First-principles data

La2PtGa (P21/m), (010) surface, 6.5 Å film | SG4 | density of states within about 0.2 eV of the Fermi level: 1.121 states/eV per atom
Ba2SrIn (No. 82), (110)-oriented surface, 10.0 Å film | MS-B86bl | density of states within about 0.2 eV of the Fermi level: 1.310 states/eV per atom
Ge2Si3C5 (Imm2), sheet, 1 layer | PBEsol | density of states within about 0.2 eV of the Fermi level: 0.126 states/eV per atom
Fe6Co, (11-20) thin film, about 10 Å thick ({321} on the underlying cubic axes), with Mn for the outermost Fe | HSE12s | density of states within about 0.2 eV of the Fermi level: 0.294 states/eV per atom | spin polarisation near the Fermi level: -25.92 % | largest spin moment on one atom: 4.096 μB
Pd2B (No. 58), (110)-oriented surface, 3.5 Å film | HSE06 | density of states within about 0.2 eV of the Fermi level: 0.354 states/eV per atom
Au5Ag2 (No. 15), (100)-oriented surface, 12.8 Å film | HSE06 | density of states within about 0.2 eV of the Fermi level: 0.218 states/eV per atom
NpOS (P4/nmm), (100) surface, 9.4 Å film | PBEsol+SOC (remark: doubtful: the cells may be in different spin or electronic states, so their differences needn't come from the stated change) | density of states within about 0.2 eV of the Fermi level: 1.623 states/eV per atom | largest spin moment on one atom: 2.927 μB | largest orbital moment on one atom, in size: 2.879 μB
Sc2HfP2 (No. 127), (101)-oriented surface, 12.7 Å film | HSE06 | density of states within about 0.2 eV of the Fermi level: 0.577 states/eV per atom
Ta8Pd (I4/mmm), (100) surface, 14.4 Å film | HSE06 | density of states within about 0.2 eV of the Fermi level: 0.715 states/eV per atom
SrCu2AsSb (No. 129) | r2SCAN+SOC | density of states within about 0.2 eV of the Fermi level: 0.364 states/eV per atom
MoIr3Al2 (P4/mmm), (110) surface, 6.1 Å film | LDA | density of states within about 0.2 eV of the Fermi level: 0.763 states/eV per atom
γ-ZrH, (101)-oriented surface, 10.8 Å film | r2SCAN | density of states within about 0.2 eV of the Fermi level: 0.662 states/eV per atom
Eu2O2S (No. 164) | PBEsol+SOC | density of states within about 0.2 eV of the Fermi level: 1.832 states/eV per atom | largest spin moment on one atom: 6.028 μB | largest orbital moment on one atom, in size: 0.960 μB
YAu4Sn (P4/mmm) | HSEsol | density of states within about 0.2 eV of the Fermi level: 0.309 states/eV per atom
Mg4Au5Al (No. 123) | PBEsol | density of states within about 0.2 eV of the Fermi level: 0.247 states/eV per atom
ZrIr2Zn (No. 225), (110)-oriented surface, 8.9 Å film | HSE12+SOC | density of states within about 0.2 eV of the Fermi level: 0.375 states/eV per atom
HfAuAg (No. 129), (100)-oriented surface, 5.1 Å film | PBEsol | density of states within about 0.2 eV of the Fermi level: 0.743 states/eV per atom
Hf2NbGa (No. 123), (110)-oriented surface, 9.7 Å film | BEEF-vdW | density of states within about 0.2 eV of the Fermi level: 1.208 states/eV per atom
LaCuAuGe2 (No. 119), (100)-oriented surface, 6.4 Å film | PBEsol | density of states within about 0.2 eV of the Fermi level: 0.591 states/eV per atom
Sc5HfN4 (No. 12), (100)-oriented surface, 13.4 Å film | r2SCAN | density of states within about 0.2 eV of the Fermi level: 0.457 states/eV per atom
TiTaNbRh (No. 216) | GAM | density of states within about 0.2 eV of the Fermi level: 1.022 states/eV per atom | mean Fermi velocity: 2.683 10⁵ m/s
V2Se (No. 129), two-dimensional crystal, 2 layers | LDA+SOC | density of states within about 0.2 eV of the Fermi level: 0.835 states/eV per atom
L10 VRh | HISS | density of states within about 0.2 eV of the Fermi level: 0.766 states/eV per atom | mean Fermi velocity: 6.064 10⁵ m/s
Ba2CuZn (No. 160), (11-20)-oriented surface, 4.5 Å film | r2SCAN | density of states within about 0.2 eV of the Fermi level: 0.881 states/eV per atom